Computed values

Compound & Space group & System & Theory & Remark & Result \\
\hline
Ge5Si11 & Cm & self-trapped electron & DFT (r2SCAN) & no self-trapped carrier was found & trapping energy 0.00 eV \\
F$_2$MnO & P2$_1$/c & (11$\bar{1}$) surface plane, terminated by F over F and MnF & DFT (r2SCAN) & - & surface energy 0.29 J/m² \\
strontium chromate(VI) (SrCrO$_4$) & P2$_1$/c & (001) surface plane, terminated by O over 2 O, from the bulk band edges & hybrid DFT (HSE06) & - & ionization energy 8.57 eV \\
Co$_2$Pt & C2/m & (001) surface plane, terminated by Pt over Co & DFT (r2SCAN) & - & work function 4.64 eV \\
Ca2FeNi3Ge4 & P-4m2 & (101) surface, ending in 2 Ca over NiGe and, on the other side, ending in FeGe over NiGe & DFT (r2SCAN) & - & mean surface energy 1.30 J/m²; mean tensile surface stress averaged over directions 0.8 N/m \\
cadmoselite (cadmium(II) selenide) & - & (21$\bar{3}$0) surface plane, terminated by CdSe over CdSe & r2SCAN+rVV10 & - & outer atoms move out from slab middle (Cd) -0.62 Å; outer atoms move out from slab middle (Se) 0.16 Å \\
luzonite-type In$_{0.75}$Ga$_{0.25}$As & P$\bar{4}$3m & antisite As on the Ga sublattice, under the most favorable growth conditions for the defect & r2SCAN+rVV10 with HSE06 band edges & - & formation energy with Fermi level in mid gap 1.15 eV \\
NaMn2H2Si3BO11 & P-1 & (01-1) surface, ending in O over H (out of HO), O, H, O (out of HO) and SiO, from the bulk band edges & hybrid DFT (HSE06) & - & ionization energy 7.38 eV \\
CdSnSbP & Cc & C on P's site & r2SCAN+rVV10 with HSE06 band edges & - & transition level above valence band (0/-1) 0.02 eV; transition level below conduction band (0/-1) 0.57 eV \\
ordered Mg$_{0.2}$Cd$_{0.8}$O & I$\bar{4}$ & neutral O vacancy defect, Wyckoff 2c, x = 0, y = 0.5, z = 0.25, oxygen-rich & DFT (r2SCAN) & - & unrelaxed formation energy 2.57 eV; change of net moment 0.0 μB \\
Zr2CoH5 & P4/ncc & (100) surface, ending in H over Zr & DFT (r2SCAN) & - & tensile surface stress averaged over directions 0.7 N/m \\
SrSnO3 & Imma & F on O's site, site 4e at 0 0.25 0.93 & hybrid DFT (HSE06) & further charges may be stable; The perfect crystal gains by a distortion that a defect or a carrier set off in another calculation, so it is probably unstable at 0 K, and these numbers are for the undistorted form & transition level above valence band (+1/0) 3.45 eV; transition level below conduction band (+1/0) 0.02 eV \\